{"compound": "tetragonal YScCu", "space_group": "I4mm", "method": "PET-OMat-S (machine-learned potential)", "elastic stiffness coefficient c44 [GPa]": 34.02, "Poisson's ratio (Voigt–Reuss–Hill average)": 0.305, "longitudinal wave velocity of the polycrystalline aggregate [km s⁻¹]": 4.283, "shear sound speed (polycrystalline) [km s⁻¹]": 2.268, "θ_D from the mean sound velocity [K]": 267.9}
{"compound": "tetragonal RbSn2Cl5", "space_group": "I4/mcm", "method": "MACE-MPA-0 (machine-learned potential)", "elastic stiffness coefficient c44 [GPa]": 5.60, "Poisson's ratio (Voigt–Reuss–Hill average)": 0.238}
{"compound": "tetragonal Tl2HgSiTe4", "space_group": "I-42m", "method": "PET-OMat-S (machine-learned potential)", "elastic stiffness coefficient c44 [GPa]": 4.62, "Poisson's ratio (Voigt–Reuss–Hill average)": 0.342, "longitudinal wave velocity of the polycrystalline aggregate [km s⁻¹]": 2.045, "shear sound speed (polycrystalline) [km s⁻¹]": 1.001, "θ_D from the mean sound velocity [K]": 103.9}
{"compound": "tetragonal AgInSiSe4", "space_group": "I-4", "method": "PET-OMat-S+D3(BJ) (machine-learned potential)", "elastic stiffness coefficient c44 [GPa]": 27.19, "Poisson's ratio (Voigt–Reuss–Hill average)": 0.273}
{"compound": "In2Ga4P3Sb3", "space_group": "P3m1", "method": "MACE-MPA-0+D3(BJ) (machine-learned potential)", "elastic stiffness coefficient c44 [GPa]": 21.80, "Poisson's ratio (Voigt–Reuss–Hill average)": 0.320, "estimated Vickers hardness (empirical correlation) [GPa]": 3.590}
{"compound": "tetragonal MgZr4Rh5", "space_group": "P4/mmm", "method": "SevenNet-0 (machine-learned potential)", "remark": "doubtful: it relaxed to a cell whose proportions differ from the given one's by over 8%", "elastic stiffness coefficient c44 [GPa]": 42.37, "Poisson's ratio (Voigt–Reuss–Hill average)": 0.406, "longitudinal wave velocity of the polycrystalline aggregate [km s⁻¹]": 4.474, "shear sound speed (polycrystalline) [km s⁻¹]": 1.780, "θ_D from the mean sound velocity [K]": 229.6}
{"compound": "tetragonal K2NaCdF6", "space_group": "I4/m", "method": "PET-MAD-S 1.6 (machine-learned potential)", "elastic stiffness coefficient c44 [GPa]": 13.73, "Poisson's ratio (Voigt–Reuss–Hill average)": 0.319, "longitudinal wave velocity of the polycrystalline aggregate [km s⁻¹]": 4.339, "shear sound speed (polycrystalline) [km s⁻¹]": 2.239, "θ_D from the mean sound velocity [K]": 299.4}
{"compound": "tetragonal MgAg2I4", "space_group": "I-42m", "method": "HSE06", "elastic stiffness coefficient c44 [GPa]": 7.85, "Poisson's ratio (Voigt–Reuss–Hill average)": 0.301, "longitudinal wave velocity of the polycrystalline aggregate [km s⁻¹]": 1.976, "shear sound speed (polycrystalline) [km s⁻¹]": 1.054, "θ_D from the mean sound velocity [K]": 103.2}
{"compound": "rhombohedral AgCu3", "space_group": "R-3m", "method": "EAM (force field)", "elastic stiffness coefficient c44 [GPa]": 37.64, "Poisson's ratio (Voigt–Reuss–Hill average)": 0.350, "longitudinal wave velocity of the polycrystalline aggregate [km s⁻¹]": 4.735, "shear sound speed (polycrystalline) [km s⁻¹]": 2.275, "θ_D from the mean sound velocity [K]": 321.0}
{"compound": "tetragonal MgTl2SiTe4", "space_group": "I-42m", "method": "HSE06", "elastic stiffness coefficient c44 [GPa]": 9.91, "Poisson's ratio (Voigt–Reuss–Hill average)": 0.285, "longitudinal wave velocity of the polycrystalline aggregate [km s⁻¹]": 2.389, "shear sound speed (polycrystalline) [km s⁻¹]": 1.309, "θ_D from the mean sound velocity [K]": 136.4}
{"compound": "trigonal Fr2KI3", "space_group": "P-3m1", "method": "r2SCAN", "elastic stiffness coefficient c44 [GPa]": 8.55, "Poisson's ratio (Voigt–Reuss–Hill average)": 0.303, "longitudinal wave velocity of the polycrystalline aggregate [km s⁻¹]": 1.949, "shear sound speed (polycrystalline) [km s⁻¹]": 1.035, "θ_D from the mean sound velocity [K]": 90.05}
{"compound": "tetragonal La2AsSe", "space_group": "P4/mmm", "method": "PET-MAD-S 1.6 (machine-learned potential)", "elastic stiffness coefficient c44 [GPa]": 24.05, "Poisson's ratio (Voigt–Reuss–Hill average)": 0.258, "longitudinal wave velocity of the polycrystalline aggregate [km s⁻¹]": 4.330, "shear sound speed (polycrystalline) [km s⁻¹]": 2.471, "θ_D from the mean sound velocity [K]": 266.6}